Calculated properties

rhombohedral C2N5Ti7 in R-3m, No. 166, O on the N site (site 2 of 3), 20% O substitution by r²SCAN => unit-cell parameter a 3.015 Å, cell length c 51.80 Å, avg. dopant–NN distance (6 neighbors) 2.183 Å, volume change per atom 0.502 %
K8Na3Tl13 in R-3m, Sr substituting for K (12-fold site), 1 in 8 by r²SCAN => unit-cell parameter a 11.20 Å, cell length c 22.88 Å, avg. dopant–NN distance (12 neighbors) 3.717 Å, volume change per atom -0.817 %
tetragonal AlPt2Ti in P4/mmm, No. 123 by r²SCAN => unit-cell parameter a 2.852 Å, ρ 13.08 g/cm3, ⟨dNN⟩ 2.668 Å, minimum interatomic distance 2.622 Å
tetragonal AlCuS2 in P-4m2, No. 115, O on the S site, 1 of 32 replaced by HSE06 => unit-cell parameter a 3.697 Å, cell length c 5.428 Å, avg. dopant–NN distance (4 neighbors) 2.428 Å, volume change per atom -0.354 %
Y2Ga2Se in R-3m, I substituting for Se, 1 in 7 by r²SCAN => unit-cell parameter a 4.120 Å, cell length c 23.13 Å, avg. dopant–NN distance (6 neighbors) 3.125 Å, volume change per atom 1.618 %
hexagonal GaN3Sc4 in P63/mmc, No. 194 by r²SCAN => unit-cell parameter a 3.200 Å, cell length c 24.41 Å
FeNi5As in P4/mmm by PBEsol => unit-cell parameter a 3.571 Å, cell length c 6.412 Å, ρ 8.618 g/cm3, ⟨dNN⟩ 2.372 Å, As–neighbour distance averaged over the 8 closest atoms 2.334 Å
monoclinic S3SeW2 in Cm, No. 8 by rev-vdW-DF2 => unit-cell parameter a 12.73 Å, lattice parameter b 3.205 Å, cell length c 5.546 Å, ρ 8.052 g/cm3, ⟨dNN⟩ 2.436 Å, lattice angle β of the conventional cell 98.23 °